rev-vdW-DF2 predicts that the neutral point defect S_i in Mo4S3Se5 (space group P3m1, trigonal) (36-atom supercell, referenced to the pure elements) has a formation enthalpy of 1.2 eV. MACE-MPA-0 (machine-learned potential) predicts that a neutral Si interstitial in MoPt2Si3 (space group Pmc21) (24-atom cell, from the pure elements) has a formation enthalpy of 2.3 eV.